DFT results

At the ωB97M-V//ωB97X-D3(BJ) level, the I⁻ + CF2ICF2⁺ ion-pair channel of gas-phase CF2ICF2I under electron impact (parent molecule: tetrafluoro-1,2-diiodoethane) (remark: not checked against measurements) shows a thermochemical threshold energy at 0 K of 7.66 eV.
According to PBE0-D3(BJ)//ωB97X-D3(BJ), the gas-phase dissociative ionization e⁻ + MoMeF2 → MoMeF + F⁺ + 2 e⁻ (remark: not checked against measurements) has a thermochemical threshold energy at 0 K of 22.75 eV.
According to PBE0-D3(BJ)//ωB97X-D3(BJ), dissociative electron attachment to gas-phase SnCl2(AsH3) giving SnCl(AsH3)⁻ (a weakly bound complex of fragments) + Cl (remark: not checked against measurements) has a thermochemical threshold energy at 0 K of 2.72 eV.
At the ωB97M-V//ωB97X-D3(BJ) level, the gas-phase dissociative electron attachment e⁻ + AlMe(OMe) → Al(OMe) + CH3⁻ (remark: not checked against measurements) shows a thermochemical threshold energy at 0 K of 1.19 eV.
According to PBE0-D3(BJ)//ωB97X-D3(BJ), dissociative electron attachment to gas-phase SiH3F yielding F⁻ and SiH3 (remark: not checked against measurements) has a thermochemical threshold energy at 0 K of 2.95 eV.
According to B2GP-PLYP-D3(BJ)//ωB97X-D3(BJ), the gas-phase ion-pair formation e⁻ + Ru(cod)(CO) → Ru(CO)⁻ + cod⁺ + e⁻ (cod: 1,5-cyclooctadiene) (remark: not checked against measurements; spin-contaminated) has a thermochemical threshold energy at 0 K of 10.63 eV.
At the PBE0-D3(BJ)//ωB97X-D3(BJ) level, the gas-phase dissociative ionization e⁻ + SiMe2(SiH3) → SiMe2⁺ + SiH3 + 2 e⁻ (remark: not checked against measurements) shows a thermochemical threshold energy at 0 K of 10.02 eV.
At the r²SCAN-D4//ωB97X-D3(BJ) level, the gas-phase dissociative ionization e⁻ + ScCl2(NHMe) → ScCl2⁺ + NHMe + 2 e⁻ (remark: not checked against measurements) shows a thermochemical threshold energy at 0 K of 10.97 eV.
According to ωB97M-V//ωB97X-D3(BJ), the gas-phase dissociative ionization e⁻ + SiMe2F → SiMeF⁺ + CH3 + 2 e⁻ (remark: not checked against measurements) has a thermochemical threshold energy at 0 K of 11.01 eV.
At the r²SCAN-D4//ωB97X-D3(BJ) level, the F⁻ + TeF4⁺ ion-pair channel of gas-phase TeF5 under electron impact (remark: not checked against measurements) shows a thermochemical threshold energy at 0 K of 10.63 eV.
At the PBE0-D3(BJ)//ωB97X-D3(BJ) level, dissociative electron attachment to gas-phase CFBr2I yielding F⁻ and CBr2I (remark: not checked against measurements) shows a thermochemical threshold energy at 0 K of 0.99 eV.
At the B2GP-PLYP-D3(BJ)//ωB97X-D3(BJ) level, the gas-phase dissociative ionization e⁻ + WCp(CO)(NO) → W(CO)(NO) + Cp⁺ + 2 e⁻ (remark: not checked against measurements; the double hybrid and the other functionals disagree; a ground state's spin is unsure; spin-contaminated) shows a thermochemical threshold energy at 0 K of 14.14 eV.
According to B2GP-PLYP-D3(BJ)//ωB97X-D3(BJ), dissociative electron attachment to gas-phase TeO2Br yielding TeO2⁻ + Br (remark: not checked against measurements) has a thermochemical threshold energy at 0 K of -1.60 eV.
At the CCSD(T)//ωB97X-D3(BJ) level, the gas-phase electron-impact dissociative ionization e + ZrFCl → ZrCl⁺ + F + 2e (remark: not checked against measurements) shows a thermochemical threshold energy at 0 K of 13.43 eV.
According to PBE0-D3(BJ)//ωB97X-D3(BJ), the gas-phase dissociative ionization e⁻ + SnCl4(thf) → SnCl3(thf) + Cl⁺ + 2 e⁻ (thf: tetrahydrofuran) (remark: not checked against measurements) has a thermochemical threshold energy at 0 K of 16.34 eV.
According to CCSD(T)//ωB97X-D3(BJ), the gas-phase dissociative electron attachment e⁻ + BMe2F → BMeF⁻ + CH3 (remark: not checked against measurements) has a thermochemical threshold energy at 0 K of 4.08 eV.